DFT results

With HSE06, we obtain for SrCu2GeSb2 in P-3m1 a formation energy of -0.29 eV per atom.